When Sr2SbCl (space group R-3m) is calculated with r²SCAN+rVV10, the ΔEf is -1.83 eV per atom.